Computed values

Calculations on a neutral Si vacancy in C54 TiSi2 (Fddd) (Si-rich) with r²SCAN yield a defect formation enthalpy ΔH_f of 2.48 eV. With r²SCAN, we obtain for Cu3YO4 (No. 223) a net spin moment of 0.00 μB per atom. Calculations on a Si monovacancy in MgCa2BaSi2O8 (No. 147) with r²SCAN with HSE06 band edges yield a N_unpaired (q = -4) of 0.00. Calculations on MnCuSr2O3S (No. 129) with r²SCAN yield a net spin moment of 0.50 μB per atom.